Relaxed structures from a DFT study of the recoil ejection of HfCl4 from the surface of initially bare amorphous HfO2, then modified (added HCl: 7.5 per nm²)

They can include metastable forms, forms that only their symmetry keeps from distorting, and reference structures, such as a clean host or a free molecule. Many lattices were held, and may come from another functional. Learned potentials proposed many of the starting structures, and made any amorphous part.

A slab (9 Cl, 15 H, 28 Hf and 59 O atoms), relaxed in r2SCAN with the first 49 atoms held:
111
Lattice="11.0452 0 0 -0.3012 10.8186 0 0 0 28.3" pbc="T T F"
H 3.936 6.808 2
O 4.147 7.473 2.655
H 0.503 1.544 3.021
H 2.618 3.776 3.006
O 1.034 0.885 3.479
O 1.971 3.436 3.627
H 6.892 8.544 3.691
O 1.544 9.102 3.869
O 9.528 8.735 4.066
Hf 3.057 7.979 4.209
H 4.377 10.627 4.22
O 2.018 6.307 4.3
O 4.565 9.685 4.312
O 6.901 8.257 4.61
Hf -0.088 9.996 4.559
O 10.165 4.413 4.75
Hf 2.333 1.742 4.914
O 4.261 1.958 4.916
Hf 1.026 4.792 4.981
H 6.879 6.044 4.958
O 9.872 0.572 5.287
O 6.962 5.309 5.578
O 7.571 2.533 5.751
Hf 8.725 8.243 5.782
O 1.72 0.124 5.932
Hf 5.617 9.168 6.042
O 1.548 3.061 6.13
Hf 8.717 4.309 6.109
O 3.958 7.954 6.117
Hf 5.618 2.347 6.356
O 9.403 6.454 6.389
O 10.53 9.066 6.431
O 5.564 0.263 6.567
Hf 8.797 1.012 6.78
O 7.66 9.826 6.836
O 0.983 5.385 6.872
O 5.046 4.194 6.951
O 6.887 7.56 6.973
O 9.74 2.813 7.215
Hf 6.206 5.764 7.69
O 1.466 8.172 7.661
Hf 0.733 10.249 7.7
Hf -0.152 6.857 7.828
Hf 0.517 3.438 7.92
O 7.726 4.499 7.956
O 4.279 2.079 8.061
O 6.846 1.814 8.203
Hf 3.387 7.977 8.179
O 5.192 9.052 8.168
O 9.97 0.174 8.24
O 0.981 1.477 8.334
O 4.187 6.17 8.319
O 2.788 10.212 8.537
Hf 5.243 0.342 8.643
O 10.346 5.063 8.682
Hf 4.059 3.956 8.812
O 9.396 8.103 8.762
Hf 7.349 8.726 8.766
O 2.081 3.997 9.13
O 6.812 6.866 9.436
Hf 7.419 3.21 9.584
O 5.802 4.402 9.575
O 6.708 10.474 9.588
O 0.44 9.862 9.727
Hf 10.746 1.06 9.959
O 0.431 6.894 9.988
O 8.839 1.801 10.233
O -0.003 3.118 10.2
O 2.877 8.178 10.219
O 4.399 0.257 10.512
Hf 2.29 10.19 10.585
O 3.888 2.827 10.694
O 8.256 4.772 10.707
Hf 10.279 5.062 10.695
Hf 10.042 8.575 10.669
O 3.374 5.378 10.932
O 7.945 8.648 10.858
O 1.583 1.196 11.003
O 6.503 2.035 11.08
Hf 1.957 3.251 11.054
Hf 7.907 0.313 11.285
H 4.274 5.33 11.293
Hf 7.482 6.597 11.289
Hf 1.964 6.772 11.334
O 9.576 10.494 11.272
O 9.476 6.795 11.554
O 0.994 5.01 11.743
Cl 5.258 7.897 11.941
Hf 4.832 1.577 11.993
O 0.834 8.523 12.003
O 5.95 10.769 12.444
O 9.838 4.077 12.725
Cl 6.024 4.983 12.824
H 9.288 3.278 12.914
H 0.865 8.879 12.903
Cl 2.948 10.447 13.071
H 5.824 10.227 13.234
H 10.591 4.051 13.332
Cl 2.816 2.942 13.418
Cl 8.647 1.408 13.552
Cl 2.838 6.767 13.835
O 5.637 2.037 13.949
Cl 7.746 7.4 14.015
H 6.595 1.835 14.059
Hf 5.345 7.025 14.264
H 5.194 2.224 14.836
Cl 5.134 9.07 15.365
H 3.513 2.26 16.053
O 4.445 2.469 16.205
Cl 5.249 5.63 16.158
H 4.48 3.43 16.35
